α-cristobalite SiO2(101) surface with 4.9 single silanol groups per nm², C atom (in C9H17HfN2O3; bonded to H and 2 C; C-C 1.34 to 1.49 Å) of the adsorbed product of the step O-Hf(C5H5)(NMe2)2* + O3 → O-Hf(NMe2)2(C5H5O3)* (earlier: HfCp(NMe2)3 binds at O-H and loses NMe2 as HNMe2), surface concentration Γ = 0.61 nm⁻² / PBEsol ΔSCF on r2SCAN+rVV10 geometries (remark: not checked against measurements; the product may have lower forms) / C 1s CLS (zero at C attached to H, 2 C and Hf in gas-phase Hf(C5H5)(NMe2)3) -0.59 eV